Simulation summary

We ran GFN1-xTB (tight binding) on GeSi2N4 (R3m) (under uniaxial strain of -2.4% in the [1-100] direction) and found that its energy relative to the unstrained structure is 6.976 meV per atom and its σ_uniaxial (tensile > 0) is -9.980 GPa.